Simulation summary

| crystal | system | method | remark | result |
|---|---|---|---|---|
| clean Ru(0001) | C atom (in C9H15Pt; bonded to 3 H and Pt; one of 3 alike) of the adsorbed product of the step Pt(MeCp)Me3 → C9H15Pt* + H* (Pt(MeCp)Me3 dissociates at a C-H bond of the ring's methyl), adsorbed at an areal density of 0.99/nm² | r2SCAN on r2SCAN+rVV10 geometries | the product may have lower forms | Bader charge of C (ground state) -0.12 e; range of the initial-state C 1s shifts over the like atoms (highest less lowest) 0.06 eV |
| Cl-terminated Si(100)-(2×1) (one Cl per dimer atom) | C atom (in CH3; bonded to 3 H, and to Si of the surface) of reacted AlMe2(OiPr) (split into C4H10AlClO (with Cl from the slab, with no bond to the surface) and CH3 (on Si)), adsorbed at an areal density of 0.85/nm² | r2SCAN on r2SCAN+rVV10 geometries | other products may be lower | Bader charge of C (ground state) -0.79 e; Bader charge of C (with the core hole, counting its charge) -1.44 e; adsorbate's gain of Bader electrons with the core hole (which overstates the charge transfer) 0.30 |
| bare amorphous InGaZnO4 | C atom (bonded to 3 H and Ga, and to Zn of the surface) of intact adsorbed GaMe3, coverage 0.86 per nm² | r2SCAN on r2SCAN+rVV10 geometries | one small patch, and a learned potential made the glass; at best metastable, as a reacted form is lower | Bader charge of C (ground state) -0.49 e; Bader charge of C (with the core hole, counting its charge) -1.26 e; adsorbate's gain of Bader electrons with the core hole (which overstates the charge transfer) 0.22 |
| (101)-oriented α-cristobalite SiO₂ with surface concentrations of 2.4 × 10¹⁴ OSi(CH3)3/cm² and 2.4 × 10¹⁴ OH/cm² | C atom (in C4F6; bonded to 2 F and C) of reacted hexafluorobutadiene (turned into C5H3F6 (with CH3 from the slab, on Si)), adsorbed at an areal density of 0.61/nm² | r2SCAN on r2SCAN+rVV10 geometries | one of several forms of this termination; other products may be lower | Bader charge of C (ground state) 1.07 e; Bader charge of C (with the core hole, counting its charge) 0.27 e; adsorbate's gain of Bader electrons with the core hole (which overstates the charge transfer) 0.21 |